compound  case  method  remark  result
CH3Cl on the (0001) surface of ruthenium  -  optB88-vdW//rev-vdW-DF2  the same calculation in rev-vdW-DF2 missed its lab check  chemisorption or physisorption energy (negative if bound) -0.68 eV; formation energy E_f with respect to gaseous CH4, HCl and H2 0.15 eV
C2H6 adsorbed on C54-TiSi2(111) with Si termination  -  optB88-vdW//rev-vdW-DF2  the same calculation in rev-vdW-DF2 missed its lab check  chemisorption or physisorption energy (negative if bound) -0.27 eV; formation energy ΔEf with respect to gaseous CH4 and H2 0.44 eV
CF3 on mono-H-terminated Si(100)-(2×1), both dimer atoms carrying one H each  coverage 0.85 per nm², intact  HSE06-D3//r²SCAN+rVV10  not checked against measurements; at best metastable, as a reacted form is lower in r2SCAN+rVV10; a bond of the surface opens  E_slab+ads − E_slab − E_ads,free -0.79 eV
C2H4 on NH-covered TiN(111) (θ = 1 ML NH, next-layer N sites)  coverage 1.08 per nm², intact  r²SCAN+rVV10  not checked against measurements; an idealized termination  E_slab+ads − E_slab − E_ads,free -0.22 eV
C2H6 on mono-H-terminated Ge(100)-(2×1), both dimer atoms carrying one H each  coverage 0.78 per nm², intact  ωB97M-V//r²SCAN+rVV10  not checked against measurements  E_slab+ads − E_slab − E_ads,free -0.25 eV
Ti(OMe)4 adsorbed on fluorinated monoclinic HfO2(-111), with 18.3 F per nm²  coverage 0.76 per nm², intact  HSE06-D3//r²SCAN+rVV10  not checked against measurements; counts from the monomer, though the vapour can be largely dimers; the surface is metastable, as it has a lower form; a bond of the surface opens  E_slab+ads − E_slab − E_ads,free -2.41 eV
Ir(EtCp)(chd) adsorbed on Ir(111) precovered with 1.2 (EtCp) per nm²  1.61 nm² cell, chd: 1,3-cyclohexadiene  optB88-vdW//rev-vdW-DF2  the same calculation in rev-vdW-DF2 missed its lab check on clean surfaces  chemisorption or physisorption energy (negative if bound) -1.20 eV; weakening of adsorption relative to the clean surface (positive if weaker) 0.19 eV
PF3 adsorbed on hydroxylated α-Al2O3(0001), with 15.3 bridging OH per nm²  coverage 0.73 per nm², intact  RPBE-D3//r²SCAN+rVV10  not checked against measurements  E_slab+ads − E_slab − E_ads,free -0.42 eV
dichloro(tetramethylethylenediamine)cobalt adsorbed on α-cristobalite SiO2(101) with 4.9 single silanols per nm²  coverage 0.61 per nm², intact  RPBE-D3//r²SCAN+rVV10  the same calculation in r2SCAN+rVV10 missed its lab check  E_slab+ads − E_slab − E_ads,free -1.15 eV
N2H4 adsorbed on β-Si3N4(0001) with 6.0 F and 6.0 NH per nm²  coverage 0.67 per nm², intact  RPBE-D3//r²SCAN+rVV10  not checked against measurements  E_slab+ads − E_slab − E_ads,free -0.44 eV
H2O on bare TiO2 anatase (101)  coverage 0.86 per nm², intact  rev-vdW-DF2//r²SCAN+rVV10  -  E_slab+ads − E_slab − E_ads,free -0.90 eV
Si(nPr)Cl3 adsorbed on Si0.5Ge0.5(100)-(2×1), with one H on each dimer atom  coverage 0.82 per nm², intact  ωB97M-V//r²SCAN+rVV10  not checked against measurements; one random arrangement of the alloy  E_slab+ads − E_slab − E_ads,free -0.54 eV
N2 adsorbed on the (010) surface of NiSi with mixed Ni/Si termination (lattice parameters b < a < c)  -  RPBE//rev-vdW-DF2  the same calculation in rev-vdW-DF2 missed its lab check  chemisorption or physisorption energy (negative if bound) 0.04 eV; formation energy ΔEf with respect to gaseous NH3 and H2 1.65 eV
N2 on Si-precovered Mo(110) (16.9 Si/nm²)  1.12 nm² cell  RPBE//rev-vdW-DF2  the same calculation in rev-vdW-DF2 missed its lab check on clean surfaces  chemisorption or physisorption energy (negative if bound) 0.06 eV
PH3 surface species on a CoSi2(111) slab with silicon termination  -  r²SCAN+rVV10//rev-vdW-DF2  the same calculation in rev-vdW-DF2 missed its lab check  chemisorption or physisorption energy (negative if bound) -1.57 eV
RuCp2 adsorbed on Ru/Si-terminated CsCl-type RuSi(110)  -  r²SCAN+rVV10//rev-vdW-DF2  the same calculation in rev-vdW-DF2 missed its lab check  chemisorption or physisorption energy (negative if bound) -0.74 eV; formation energy referenced to solid Ru and gas-phase CH4 and H2 12.62 eV
NH2 on an unsupported h-BN monolayer  coverage 0.74 per nm², intact  ωB97M-V//r²SCAN+rVV10  not checked against measurements  E_slab+ads − E_slab − E_ads,free -0.15 eV
SiH4 molecule adsorbed on an amorphous Si2N2O surface bearing 1.7 NH2, 3.4 OH and 3.4 NH per square nanometer  coverage 0.85 per nm², intact  rev-vdW-DF2//r²SCAN+rVV10  not checked against measurements; one small patch, and a learned potential made the glass; the surface is metastable, as it has a lower form  E_slab+ads − E_slab − E_ads,free -0.25 eV
benzaldehyde adsorbed on bare monoclinic WO3(001)  coverage 0.92 per nm², intact  r²SCAN+rVV10  -  E_slab+ads − E_slab − E_ads,free -1.42 eV
1,3-cyclohexadiene molecule adsorbed on the (111) surface of rhodium  chd: 1,3-cyclohexadiene  optB88-vdW//rev-vdW-DF2  the same calculation in rev-vdW-DF2 missed its lab check  chemisorption or physisorption energy (negative if bound) -2.30 eV; formation energy ΔEf with respect to gaseous CH4 and H2 4.20 eV
Fe(acac)3 on an unpassivated Cu(111) surface  coverage 0.67 per nm², intact  r²SCAN+rVV10  this method missed its lab check; partly dissociated, with a bond stretched by over 18%  E_slab+ads − E_slab − E_ads,free -2.06 eV
CpH adsorbed on Si-terminated NiSi2(111)  -  RPBE//rev-vdW-DF2  the same calculation in rev-vdW-DF2 missed its lab check  chemisorption or physisorption energy (negative if bound) -0.45 eV; formation energy ΔEf with respect to gaseous CH4 and H2 6.05 eV
hexafluoroacetylacetone (enol) adsorbed on 4H-SiC(0001), with one OH on each top Si atom  coverage 1.02 per nm², intact  rev-vdW-DF2//r²SCAN+rVV10  not checked against measurements; an idealized termination  E_slab+ads − E_slab − E_ads,free -0.53 eV
Si-terminated hexagonal MoSi2(10-11) with adsorbed H2  -  RPBE//rev-vdW-DF2  the same calculation in rev-vdW-DF2 missed its lab check  chemisorption or physisorption energy (negative if bound) 0.01 eV